At the PET-MAD-S 1.6 (machine-learned potential) level, BeCaP2Sr (space group Cmc2_1, no. 36) shows a lowest optical phonon at the zone centre (negative if imaginary) of 93.13 cm⁻¹, a mean lattice thermal conductivity at 300 K of 1.699 W/(m K) and a mean lattice thermal conductivity at 300 K with a single isotope of each element of 1.703 W/(m K). According to evGW@r²SCAN, Mg5SSe4 (space group I4/mmm, no. 139) (+1.5% equibiaxial strain in (001)) has a calculated band gap of 3.40 eV. According to rigid-ion Morse (force field), Ge2MgO8Zn3 (space group R-3m, no. 166) has a bulk modulus of 180 GPa. At the HSE06 hybrid DFT level, BaCdNi2 (space group R-3m, no. 166) shows a calculated band gap of 0.00 eV.